DFT results

- GeSi7 (I-42m), -1.5% biaxial strain in the (001) plane: PBE strain energy 4.896 meV per atom, mean in-plane normal stress in the tension-positive convention -2.538 GPa
- AlLuO₆Sc₂ (No. 187), at 16 GPa: LDA average volume per atom 10.8 A^3/atom
- Zr2HfN3 (Immm), on the lattice of Zr2TiN3: PBEsol density of states within about 0.2 eV of the Fermi energy 0.308 states/eV per atom
- monoclinic RbH2PO4 (P21/c): MACE-MPA-0 (machine-learned potential) heat of formation -2.01 eV per atom [lab value: RbH2PO4 (I-42d): formation enthalpy -1569.7 kJ/mol, or -2.0336 eV/atom (298 K)]
- Hf₃O₈Sn (No. 65): PBE electron effective mass m* 0.51 m₀
- CoRh (No. 187), biaxial ε_∥ = +1%, (0001) plane: PBE net spin moment 1.29 μB per atom
- AgCaO₂ (No. 67), uniaxially strained by -1.2% along [001]: PBEsol d_max from Ag to its first coordination shell 2.265 angstrom, mean transverse normal strain 0.312 %
- S₃Sb₂Y₄ (No. 215): HSE06 computed band gap E_g 0.55 eV
- YScInN3 (P3m1), +0.8% biaxial strain in the (10-10) plane: WC computed band gap E_g 1.07 eV
- Cd₂HfO₆Zr (No. 123), at 10 GPa: SevenNet-l3i5 (machine-learned potential) average volume per atom 13.4 A^3/atom
- InGa2As2Sb (I-4m2): PBEsol frequency of the lowest Γ-point optical mode (negative values denote imaginary frequencies) 53.67 cm^-1
- Ba₂CuTe₃ (No. 174): SevenNet-l3i5 (machine-learned potential) (remark: without LO-TO splitting) highest optical phonon frequency at Γ 199 cm^-1